Compound  Space group  Theory  Remark  Mean electron mass [electron masses]
AgCuAl2S2Te2  C2  optPBE-vdW  -  0.17
Mg2SrO3  P-3m1  DFT (LDA)  -  0.69
SrCa2PbTeSe3  Pm  DFT (PBEsol)  doubtful  0.40
Ga4PAsSb2  Amm2  mBJ  -  0.11
K2AgAuH6  I4/mmm  MN15-L  doubtful  0.38
AlVO4  C2/m  r²SCAN+rVV10  doubtful  2.95
Ag2InF5  Immm  DFT (r2SCAN)  -  0.49
In2Ga2Te5S  Cm  r²SCAN+rVV10  -  0.18
VNO  I41md  DFT (r2SCAN)  -  0.48
RbKAu2C4  P-4m2  DFT (LDA)  -  0.24
Mg4SnS4Te  R3m  revTPSS  doubtful  1.10
Ba2SrS3  Immm  DFT (r2SCAN)  doubtful  0.44
Pb4HgSe3Te2  R3m  DFT (r2SCAN)  -  0.21
Cs2SnGeF2Br4  Pm  r²SCAN+SOC  -  0.63
Na2Mg2PAs  P4mm  DFT (r2SCAN)  -  0.21
AgCuHgSiSe4  I-4  r²SCAN+D3(BJ)-ATM  doubtful: the gap is so narrow that the bands may be inverted  0.05
Zn2Sn2GeO8  C2  r²SCAN+D3(BJ)-ATM  -  0.26
Zn4Hg2Se2TeS3  C2  WC  -  0.06
HfZr2PbO8  I-42m  AM05  -  0.75
MgTl2SiSe4  I-42m  hybrid DFT (HSE06)  -  0.30
LaTlSSe  P-6m2  r²SCAN+rVV10  -  1.03
CaBi2O4  R-3m  vdW-DF3-opt2  -  1.64
Be2Cd2Se3S  Cm  DFT (r2SCAN)  -  0.20
Cs2Cd2SSe2  C2/m  DFT (PBEsol)  -  0.22